C₆GeSi₃ in R3m (P = 0.5 GPa) was studied in GFN1-xTB (tight binding), where its density of states within about 0.2 eV of the Fermi level equals 0.162 states/eV per atom.
Within rigid-ion Morse (force field), rutile SnO2 in P42/mnm (-1% biaxial strain in the (001) plane) is found to have an energy relative to the unstrained cell of 3.069 meV/atom and a mean in-plane stress, positive in tension of -4.185 GPa.